Calculated properties

formula  symmetry  case  theory  remark  result  experimental value
NaBeF₃  P2₁3  -  HSE06  -  calculated least direct gap 9.14 eV  -
Sc2MgAl  Cmcm  -  r²SCAN  -  net magnetic moment 0.00 μB/atom  -
LaFe₂Si₂O₈  P1  -  r2SCAN+U  -  density 4.11 g/cm³; energy above competing phases 64 meV/atom  -
MgSnO₂(OH)₂  P2₁  -  r2SCAN+rVV10  -  formation energy -1.91 eV/atom  -
YInS₂  R-3m  -  r2SCAN+rVV10  the crystal is unstable  energy to give off solid S 0.89 eV per S atom  -
ordered Na₀.₈Li₀.₂F  R-3m  -  PBE  -  formation energy -2.73 eV/atom  -
TlGaF₄  I4/mcm  -  r²SCAN  -  net magnetic moment 0.00 μB/atom  -
D019 GdAl₃  -  -  r²SCAN  -  shear modulus 47 GPa; Young's modulus 115 GPa  -
Ba2Zn3Si2O9  R3  temperature: 1200  PET-MAD, by classical dynamics at 300 K  -  linear thermal expansion at 300 K in dynamics under a universal potential 14.9 10⁻⁶/K  -
RuIrVO₆  P4₂nm  -  r²SCAN  -  shear modulus 110 GPa; Young's modulus 292 GPa  -
Ba₂CuO₂Br  R-3m  -  HSE06  -  calculated band gap 3.83 eV  -
CsMg₂Mn₂As₃  P4mm  -  r2SCAN+rVV10  -  calculated least direct gap 0.90 eV  -
LiGa(CO₃)₂  R-3  -  r²SCAN  -  shear modulus 55 GPa; Young's modulus 137 GPa  -
KInSnS₄  P2₁/m  -  PBE  -  volume 27.7 Å³/atom  -
TaV₂B₂  Pmc2₁  -  r²SCAN  -  net magnetic moment 0.00 μB/atom  -
KPF6  Cmc21  -  r²SCAN  -  formation energy -3.01 eV/atom  KPF6 (phase not stated): formation enthalpy = -2350.6 kJ/mol
Rb₂KMoF₆  Fm-3m  gap: HSE06, wavelength: 589, thickness: 500  r2SCAN with independent particles and HSE06's gap  -  electronic permittivity by independent particles 2.17  -
Cs₂LiAlCl₆  Fm-3m  -  PBE0  -  calculated band gap 6.10 eV  -
KVTe₂  P2₁/m  -  PBE  -  net magnetic moment 0.50 μB/atom  -
Mn₂GeO₄  Fd-3m  -  r2SCAN+U  -  density 5.22 g/cm³  Mn2GeO4 (high-pressure form, orthorhombic, Pbam): density = 5.69 g/cm³ (X-ray density, X-ray diffraction)
AcCo₂Ge₂  I4/mmm  -  r²SCAN  -  largest atomic moment 1.16 μB; magnetisation 0.00 T; size of the spin polarisation at Fermi level 0.0 %; lead of parallel spins over the best other order -16 meV per magnetic atom  -
CrSCl  P-31m  -  r2SCAN+rVV10  -  largest atomic moment 2.64 μB; magnetisation 0.00 T; lead of parallel spins over the best other order -75.7 meV per magnetic atom  -
GeVO₃  R3c  -  r2SCAN+U  -  volume 10.1 Å³/atom  -
CuSn₂As₂  R-3m  -  r²SCAN  -  density 6.61 g/cm³; energy above competing phases 127 meV/atom; cohesive energy 3.17 eV/atom; states at Fermi level 0.37 per eV per atom  -